First-principles data

ScHSSe (space group Cmc21), +3% biaxial strain in the (010) plane
functional: PET-MAD-S 1.6+D3(BJ) (machine-learned potential)
energy difference ΔE with respect to the unstrained lattice: 12.30 meV/atom
⟨σ∥⟩ (tension positive): 2.941 GPa

cadmium tin telluride (CdSn₅Te₆) (space group C2/m), (001) biaxial strain, ε = +1%
functional: BEEF-vdW
energy difference ΔE with respect to the unstrained lattice: 1.087 meV/atom
⟨σ∥⟩ (tension positive): 0.536 GPa

TaNbMn₂Ni₄ intermetallic (space group P4/mmm), -1% strain applied along the [001] axis
functional: MACE-MPA-0 (machine-learned potential)
energy difference ΔE with respect to the unstrained lattice: 0.581 meV/atom
σ_uniaxial (tensile > 0): -1.476 GPa

TiSiO₄ (titanium orthosilicate) (space group I4₁/a), +1.5% strain applied along the [110] axis
functional: PBEsol
energy difference ΔE with respect to the unstrained lattice: 1.521 meV/atom
σ_uniaxial (tensile > 0): 3.916 GPa

stannite-type copper cadmium tin selenide, -2% strain applied along the [100] axis
functional: BEEF-vdW
energy difference ΔE with respect to the unstrained lattice: 0.995 meV/atom
σ_uniaxial (tensile > 0): -0.594 GPa

ordered Mg₀.₂Zn₀.₈O (space group Immm), (001) biaxial strain, ε = -1%
functional: rigid-ion Morse (force field)
energy difference ΔE with respect to the unstrained lattice: 2.206 meV/atom
⟨σ∥⟩ (tension positive): -3.913 GPa

CsK2TlCl4 (space group P2/m), +1.5% biaxial strain in the (010) plane
functional: PET-OMat-S (machine-learned potential)
energy difference ΔE with respect to the unstrained lattice: 1.273 meV/atom
⟨σ∥⟩ (tension positive): 0.380 GPa

keatite (SiO2) (space group P43212), +1.2% shear strain between [001] and [110]
functional: Vashishta (force field)
energy difference ΔE with respect to the unstrained lattice: -0.757 meV/atom
τ: 0.102 GPa

indium aluminum selenide (In₂AlSe₄) (space group I4̄), (001) biaxial strain, ε = -0.75%
functional: PET-OMat-S (machine-learned potential)
energy difference ΔE with respect to the unstrained lattice: 0.274 meV/atom
⟨σ∥⟩ (tension positive): -0.202 GPa

W₃MoCu₂Al₁₀ intermetallic (space group P4/mmm), biaxially strained by +1% in the (001) plane, cell otherwise fixed
functional: r2SCAN
energy difference ΔE with respect to the unstrained lattice: 3.648 meV/atom
⟨σ∥⟩ (tension positive): 4.053 GPa

Ruddlesden–Popper Sr₄Cr₃O₁₀, (001) biaxial strain, ε = +0.8%
functional: CHGNet 0.3.0 (machine-learned potential)
remark: not the ground state
energy difference ΔE with respect to the unstrained lattice: 0.422 meV/atom
⟨σ∥⟩ (tension positive): 0.682 GPa

wurtzite beryllia, -2.4% strain applied along the [11̄00] axis
functional: PET-OMat-S (machine-learned potential)
energy difference ΔE with respect to the unstrained lattice: 4.730 meV/atom
σ_uniaxial (tensile > 0): -8.941 GPa